Crystal; Space group; System; Method; Remark; Result
intermetallic FePt2Ni; P4/mmm, no. 123; -; TPSS; -; "near-Fermi-level density of states (DOS, window half-width ≈ 0.2 eV) 0.686 states/eV per atom; average vF 3.990 10⁵ m/s; spin polarisation in the vicinity of the Fermi level -53.71 %; highest spin magnetic moment among all atomic sites 3.365 Bohr magnetons"
dinickel boride; I4/mcm, no. 140; biaxially strained by +2% in the (110) plane; DFT (LDA); -; "near-Fermi-level density of states (DOS, window half-width ≈ 0.2 eV) 0.622 states/eV per atom; energy difference ΔE with respect to the unstrained lattice 10.18 meV/atom; mean in-plane stress σ∥ (positive = tensile) 9.580 GPa"
TiNbO4; I-4m2; -; DFT-PBEsol; -; "near-Fermi-level density of states (DOS, window half-width ≈ 0.2 eV) 0.586 states/eV per atom; spin polarisation in the vicinity of the Fermi level 54.01 %; highest spin magnetic moment among all atomic sites 0.384 Bohr magnetons"
beta-Sn; I41/amd; +1.5% biaxial strain in the (001) plane; PBE+SOC; -; "near-Fermi-level density of states (DOS, window half-width ≈ 0.2 eV) 0.514 states/eV per atom; average vF 12.07 10⁵ m/s"
Co4HfZrSi4 (cobalt hafnium zirconium silicide); C2/m, no. 12; (010) in-plane biaxial strain of +2%, no out-of-plane cell relaxation; WC; -; near-Fermi-level density of states (DOS, window half-width ≈ 0.2 eV) 0.559 states/eV per atom
TiTaAlC (titanium tantalum aluminum carbide); P-3m1, no. 164; -; DFT (LDA); -; near-Fermi-level density of states (DOS, window half-width ≈ 0.2 eV) 0.274 states/eV per atom
Hf2ZrS5Te; P3m1, no. 156; -; PBE+D3(BJ); -; near-Fermi-level density of states (DOS, window half-width ≈ 0.2 eV) 0.164 states/eV per atom
CdHfO2Se; P4/mmm, no. 123; -; LAK; -; near-Fermi-level density of states (DOS, window half-width ≈ 0.2 eV) 0.157 states/eV per atom
intermetallic BaAl4; I4/mmm, no. 139; [001] axis strained uniaxially by +1.5%; BLYP; -; "near-Fermi-level density of states (DOS, window half-width ≈ 0.2 eV) 0.278 states/eV per atom; energy difference ΔE with respect to the unstrained lattice 1.491 meV/atom; stress along the uniaxial loading direction (positive for tension) 1.198 GPa"
rutile tantalum(IV) oxide; -; shear strain of +1.5% between the [001] and [100] directions; DFT-PBEsol; -; "near-Fermi-level density of states (DOS, window half-width ≈ 0.2 eV) 0.396 states/eV per atom; energy difference ΔE with respect to the unstrained lattice 0.842 meV/atom; shear stress σs 1.531 GPa"
ZrSi3C2Ge2; R3m; at 10 GPa; DFT-PBE; doubtful; near-Fermi-level density of states (DOS, window half-width ≈ 0.2 eV) 0.351 states/eV per atom
SrGa2; P6/mmm; -4.5% uniaxial strain along [1-100], other dimensions held; DFT-r2SCAN; -; "near-Fermi-level density of states (DOS, window half-width ≈ 0.2 eV) 0.371 states/eV per atom; average vF 6.286 10⁵ m/s; stress along the uniaxial loading direction (positive for tension) -6.778 GPa"
intermetallic NiSc; Pm-3m, no. 221; in the NiTi lattice; rSCAN; -; "near-Fermi-level density of states (DOS, window half-width ≈ 0.2 eV) 0.544 states/eV per atom; average vF 6.958 10⁵ m/s; highest spin magnetic moment among all atomic sites 0.000 Bohr magnetons"
elemental gallium-II; I-43d, no. 220; -; LAK; -; near-Fermi-level density of states (DOS, window half-width ≈ 0.2 eV) 0.359 states/eV per atom
Cd3BiPAs2; P-6m2, no. 187; -; DFT (LDA); doubtful; near-Fermi-level density of states (DOS, window half-width ≈ 0.2 eV) 0.191 states/eV per atom
Ca2N; R-3m; -; PBE+D3; -; "near-Fermi-level density of states (DOS, window half-width ≈ 0.2 eV) 0.305 states/eV per atom; average vF 4.561 10⁵ m/s"
HfZr2NbN4 (hafnium zirconium niobium nitride); Cmmm, no. 65; biaxially strained by +2.25% in the (001) plane; DFT-PBEsol; -; "near-Fermi-level density of states (DOS, window half-width ≈ 0.2 eV) 0.361 states/eV per atom; energy difference ΔE with respect to the unstrained lattice 18.46 meV/atom; mean in-plane stress σ∥ (positive = tensile) 11.38 GPa"
WMoC (tungsten molybdenum carbide); P3m1, no. 156; -4.5% uniaxial deformation along [1-100], cell otherwise fixed; DFT (LDA); -; "near-Fermi-level density of states (DOS, window half-width ≈ 0.2 eV) 0.468 states/eV per atom; average vF 6.736 10⁵ m/s"
LaPt2GeSi; Pmm2; -; BLYP; -; near-Fermi-level density of states (DOS, window half-width ≈ 0.2 eV) 0.533 states/eV per atom
intermetallic Cu3In; Pm-3m, no. 221; in the Ag3In lattice; DFT-PBEsol; -; "near-Fermi-level density of states (DOS, window half-width ≈ 0.2 eV) 0.360 states/eV per atom; average vF 10.16 10⁵ m/s"
SiGe; P63/mmc; -; PW91; -; "near-Fermi-level density of states (DOS, window half-width ≈ 0.2 eV) 0.376 states/eV per atom; average vF 11.13 10⁵ m/s; shear modulus (VRH average) 25.93 GPa; Hill-averaged Young's modulus 69.33 GPa; energy relative to the I-4m2 phase 346.5 meV/atom; νH 0.337"
intermetallic Mg3Pb; P63/mmc, no. 194; in the Mg3Ge lattice; DFT-PBE; -; near-Fermi-level density of states (DOS, window half-width ≈ 0.2 eV) 0.335 states/eV per atom
CoNiAsI; P3m1, no. 156; -; DFT-PBEsol; -; "near-Fermi-level density of states (DOS, window half-width ≈ 0.2 eV) 0.866 states/eV per atom; average vF 3.130 10⁵ m/s"
TiMoSSe3; P3m1, no. 156; -; DFT (LDA); -; near-Fermi-level density of states (DOS, window half-width ≈ 0.2 eV) 0.240 states/eV per atom